{"compound": "CoTa₂", "space_group": "I4/mcm, no. 140", "system": "sodium replacing tantalum (Na_Ta), 1/16 substitution", "method": "HSEsol", "DOS near E_F (about ±0.4 eV) [states/eV per atom]": 0.619}
{"compound": "Pt₃TaSe₈", "space_group": "P3̄m1, no. 164", "system": "neutral selenium monovacancy (V_Se) (site 2 of 4), 36 atoms/cell", "method": "HSE06+D3(BJ)", "DOS near E_F (about ±0.4 eV) [states/eV per atom]": 0.243}
{"compound": "V₅Se₂S₂", "space_group": "C2/m, no. 12", "method": "rMS-RPBEl", "DOS near E_F (about ±0.4 eV) [states/eV per atom]": 0.643}
{"compound": "Cu₂TiHfGe₄", "space_group": "P4mm, no. 99", "system": "tungsten replacing titanium (W_Ti), 1/4 substitution", "method": "DFT (r2SCAN)", "DOS near E_F (about ±0.4 eV) [states/eV per atom]": 0.292}
{"compound": "W₂P₃", "space_group": "C2/m, no. 12", "method": "SOGGA11", "DOS near E_F (about ±0.4 eV) [states/eV per atom]": 0.351}
{"compound": "Mo₂WTa₃N₄", "space_group": "P4mm, no. 99", "method": "MS-PBEl", "DOS near E_F (about ±0.4 eV) [states/eV per atom]": 0.313}
{"compound": "Sc2AsTe", "space_group": "R-3m", "system": "Cl substituting for Te, 1 in 7", "method": "HISS", "DOS near E_F (about ±0.4 eV) [states/eV per atom]": 0.362}
{"compound": "Zr5Ta3Co2Ni2", "space_group": "Cm", "method": "DFT (r2SCAN)", "DOS near E_F (about ±0.4 eV) [states/eV per atom]": 0.991, "enthalpy of mixing ΔH_mix from the Cmme end members Ta₄CoNi and Zr₄CoNi [meV/atom]": 40.32}
{"compound": "Ti₄HfN", "space_group": "P1̄, no. 2", "system": "neutral titanium monovacancy (V_Ti) (13-fold site), 36 atoms/cell", "method": "hybrid DFT (HSE06)", "DOS near E_F (about ±0.4 eV) [states/eV per atom]": 0.562}
{"compound": "Ir₂Ru₃Cu₃", "space_group": "P3̄m1, no. 164", "method": "DFT (r2SCAN)", "DOS near E_F (about ±0.4 eV) [states/eV per atom]": 0.803}
{"compound": "TaIr5Al4", "space_group": "P4/mmm", "method": "DFT (r2SCAN)", "DOS near E_F (about ±0.4 eV) [states/eV per atom]": 0.192}
{"compound": "Sn₂Ni₂ScLa", "space_group": "C2/m, no. 12", "system": "neutral scandium monovacancy (V_Sc), 24 atoms/cell", "method": "r2SCAN+rVV10", "DOS near E_F (about ±0.4 eV) [states/eV per atom]": 0.661}
{"compound": "In₃Pt₂Y₂", "space_group": "C2/m, no. 12", "system": "neutral platinum monovacancy (V_Pt), 28 atoms/cell", "method": "DFT (r2SCAN)", "DOS near E_F (about ±0.4 eV) [states/eV per atom]": 0.585}
{"compound": "InCuNi₄", "space_group": "F4̄3m, no. 216", "system": "silver replacing nickel (Ag_Ni), 1/16 substitution", "method": "rSCAN", "remark": "not the ground state; doubtful", "DOS near E_F (about ±0.4 eV) [states/eV per atom]": 0.930}
{"compound": "Hf3Fe2Ni", "space_group": "P4/mmm", "method": "r2SCAN+rVV10", "DOS near E_F (about ±0.4 eV) [states/eV per atom]": 0.679}
{"compound": "Zn₄ScCa", "space_group": "F4̄3m, no. 216", "system": "zirconium replacing scandium (Zr_Sc), 1/4 substitution", "method": "DFT (PBEsol)", "DOS near E_F (about ±0.4 eV) [states/eV per atom]": 0.595}
{"compound": "MoNbSe₂Te₂", "space_group": "P6̄m2, no. 187", "system": "chlorine replacing tellurium (Cl_Te), 1/8 substitution", "method": "rev-vdW-DF2", "remark": "doubtful: the cell may not be fully relaxed", "DOS near E_F (about ±0.4 eV) [states/eV per atom]": 0.394}
{"compound": "Co₃ZrSi₂", "space_group": "C2/m, no. 12", "system": "neutral interstitial hydrogen atom (Hᵢ), 36 atoms/cell", "method": "DFT (r2SCAN)", "DOS near E_F (about ±0.4 eV) [states/eV per atom]": 0.589}
{"compound": "NbMoCoAl9", "space_group": "P312", "system": "Ga substituting for Al (site 3 of 4), 1 in 27", "method": "DFT (PBEsol)", "DOS near E_F (about ±0.4 eV) [states/eV per atom]": 0.666}
{"compound": "Pt₄Se₅STe₂", "space_group": "P1, no. 1", "method": "BEEF-vdW", "DOS near E_F (about ±0.4 eV) [states/eV per atom]": 0.293}
{"compound": "TaSiTe", "space_group": "P4/nmm, no. 129", "system": "iodine replacing tellurium (I_Te), 1/8 substitution", "method": "TPSS", "DOS near E_F (about ±0.4 eV) [states/eV per atom]": 0.460}
{"compound": "CrHf₂N₃", "space_group": "Immm, no. 71", "method": "SOGGA11", "DOS near E_F (about ±0.4 eV) [states/eV per atom]": 0.365, "degree of spin polarisation around E_F [%]": -21.12, "largest local spin magnetic moment μ_spin [μ_B]": 2.054}
{"compound": "Mo₄N₃", "space_group": "Imm2, no. 44", "system": "oxygen replacing nitrogen (O_N) (site 2 of 2), doped with 6.67% oxygen", "method": "DFT (PBEsol)", "DOS near E_F (about ±0.4 eV) [states/eV per atom]": 0.448}
{"compound": "Ga₄Ti₂Ca", "space_group": "I4/mmm, no. 139", "method": "DFT (PBEsol)", "DOS near E_F (about ±0.4 eV) [states/eV per atom]": 0.740}